crystal & symmetry & system & theory & remark & result \\
\hline
H/Ru(0001) (1 ML, fcc hollow) & - & N atom (bonded to C and N, and to Ru of the surface) of intact adsorbed 1,2,4-triazole, coverage 0.99 per nm² & r²SCAN on r²SCAN+rVV10 geometries & - & ground-state partial charge on N from Bader analysis -0.74 e; final-state Bader charge of N, including the core-hole charge -0.80 e; Bader electron gain ΔN of the adsorbate in response to core ionization (overestimates the transferred charge) 0.63 \\
amorphous SiO2 with 4.1 OH groups/nm² & - & N atom (in H8NSi3; bonded to 3 Si) of the adsorbed product of the step O-H* + SiH3(NSi2H6) → O-SiH2(NSi2H6)* + H2, coverage 0.69 per nm² & r²SCAN on r²SCAN+rVV10 geometries & one small patch, and a learned potential made the glass; the surface is metastable, as it has a lower form; the product may have lower forms & ground-state partial charge on N from Bader analysis -2.31 e; final-state Bader charge of N, including the core-hole charge -1.72 e; Bader electron gain ΔN of the adsorbate in response to core ionization (overestimates the transferred charge) 0.10 \\
NH2/H-terminated AlN(10-10) (one NH2 on each top-layer Al, one H on each top-layer N) & - & surface N atom (bonded to H and Al, and to Hf of the adsorbate; accepting an H bond from N; level with the adsorbate-free surface's top heavy atom) beside the adsorbed product of the step N-H* + Hf(NMe2)4 → N-Hf(NMe2)3* + HNMe2, coverage 1.08 per nm² & r²SCAN on r²SCAN+rVV10 geometries & the product may have lower forms & ground-state partial charge on N from Bader analysis -1.77 e; final-state Bader charge of N, including the core-hole charge -1.43 e \\
orthorhombic Si2N2O (disilicon dinitride oxide) & Cmc21, #36 & F_O–V_N complex, charge -2, atom: N with 3 Si at 1.68 to 1.91 Å, 2.5 Å from the defect & DFT (r2SCAN) & - & ground-state q_Bader(N) -2.28 e; N Bader charge variation ΔQ with respect to the perfect lattice 0.03 e \\
Si3N4(0001) (β phase, NH2: 6.0 nm⁻², NH: 6.0 nm⁻²) & - & surface N atom (bonded to 2 Si, and to Ga of the adsorbate; 1.4 Å below the adsorbate-free surface's top heavy atom) beside the adsorbed product of the step N-H* + GaEt3 → N-GaEt2* + C2H6, coverage 0.67 per nm² & r²SCAN on r²SCAN+rVV10 geometries & the product may have lower forms & ground-state partial charge on N from Bader analysis -2.13 e; final-state Bader charge of N, including the core-hole charge -1.63 e \\
Si(100)-(2×1):Cl with Cl–Si–Si–Cl dimers & - & N atom (bonded to 3 C; one of 2 alike) of intact adsorbed 1,3-dimethylimidazol-2-ylidene, coverage 0.85 per nm² & r²SCAN on r²SCAN+rVV10 geometries & a bond of the surface opens; less sure, as electrons probably drifted into a level that the hole pulls down & final-state Bader charge of N, including the core-hole charge -1.21 e; Bader electron gain ΔN of the adsorbate in response to core ionization (overestimates the transferred charge) 0.31 \\
amorphous HfO2 with 6.7 OH groups/nm² & - & N atom (in C8H25N4Sn; bonded to H, 2 C and Sn; donating an H bond to O) of reacted Sn(NMe2)4 (turned into C8H25N4Sn (with H from the slab, on Hf and O)), coverage 0.84 per nm² & r²SCAN on r²SCAN+rVV10 geometries & one small patch, and a learned potential made the glass; other products may be lower & ground-state partial charge on N from Bader analysis -1.24 e; final-state Bader charge of N, including the core-hole charge -1.23 e; Bader electron gain ΔN of the adsorbate in response to core ionization (overestimates the transferred charge) 0.16 \\
pristine TiN(100) & - & N atom (bonded to 2 C and Si, and to Ti of the surface; one of 2 alike) of intact adsorbed SiH(NMe2)3, coverage 0.86 per nm² & r²SCAN on r²SCAN+rVV10 geometries & the hole is probably overscreened in this small cell & final-state Bader charge of N, including the core-hole charge -1.26 e; Bader electron gain ΔN of the adsorbate in response to core ionization (overestimates the transferred charge) 0.43 \\
hexagonal Co (cobalt) & P63/mmc, #194 & N_i diffusion, ferromagnetic, at the highest saddle for diffusion in three dimensions, N next to 4 Co & RPBE & - & partial charge on nitrogen from Bader analysis -0.98 e; QTAIM atomic basin volume of N 7.8 Å^3; N magnetic moment 0.07 Bohr magnetons; change in total magnetic moment relative to the perfect crystal -2.8 Bohr magnetons \\
pristine RuAl(110) & - & N atom (bonded to 2 C and Zr, and to Al of the surface) of intact adsorbed ZrCp(NMe2)3, coverage 1.00 per nm² & r²SCAN on r²SCAN+rVV10 geometries & - & ground-state partial charge on N from Bader analysis -1.41 e; final-state Bader charge of N, including the core-hole charge -1.28 e; Bader electron gain ΔN of the adsorbate in response to core ionization (overestimates the transferred charge) 0.59 \\
distorted, bare (100) slab of cubic TaN & - & surface N atom (bonded to 5 Ta; 0.6 Å below the surface's top heavy atom; one of 12 alike) & r²SCAN on r²SCAN+rVV10 geometries & the thin slab distorts; the surface is metastable, as it has a lower form & ground-state partial charge on N from Bader analysis -1.73 e; final-state Bader charge of N, including the core-hole charge -1.45 e; max–min spread in initial-state N 1s chemical shifts among like atoms 0.26 eV \\
pristine NiAl(110) & - & N atom (bonded to 3 C and Al) of intact adsorbed AlH3(NMe3), coverage 1.08 per nm² & r²SCAN on r²SCAN+rVV10 geometries & - & ground-state partial charge on N from Bader analysis -1.28 e \\